dissociation of GeF⁻ into Ge and F⁻ in the gas phase; ωB97M-V//ωB97X-D3(BJ) (remark: not checked against measurements; an atom's spin-orbit lowering may be too small); ΔE_diss(0 K): 2.85 eV
the gas-phase dissociation AlCl(NMe2)2⁺ → Al(NMe2)2⁺ + Cl; ωB97M-V//ωB97X-D3(BJ) (remark: not checked against measurements); ΔE_diss(0 K): 3.58 eV